Crystal	Case	Functional	Remark	Lower bound on the magnitude of the TS imaginary frequency [cm-1]
(101) surface of α-cristobalite SiO₂ with a single-silanol density of 4.9 nm⁻²	etch step (*O)2SiF2 + H2O(g) + H2O(g) → (*O)SiF2(OH) + *OH + H2O(g) (H2O breaking the Si-O back bond, with a second H2O as the proton's relay; once the site has reacted with 1 HF), 1.63 nm² slab model	r²SCAN+rVV10	the saddle covers only a later part of the step; the saddle covers only part of the step; so low a frequency is only rough	120